DFT results

## alpha-Al₂O₃ [R-3c], Hf_Al–Oᵢ complex, charge +2, spin 1/2, about C1 symmetry, nucleus: Al with 6 O at 1.75 to 1.93 Å, 1.78 Å from the atom with the most spin
r2SCAN on HSE06 geometries results
quadrupole coupling eQVzz/h of ²⁷Al: -10.7 MHz
net spin on the atom (in its Voronoi cell): -0.007 electrons

## wurtzite AlN [P63mc], Si on Al's site next to a vacancy of Al, charge +1, spin 3/2, about C1 symmetry, nucleus: Al with 4 N at 1.87 to 1.89 Å, 1.88 Å from the atom with the most spin
r2SCAN on HSE06 geometries results
remark: the ground state is unsure
quadrupole coupling eQVzz/h of ²⁷Al: -3.16 MHz
net spin on the atom (in its Voronoi cell): -0.002 electrons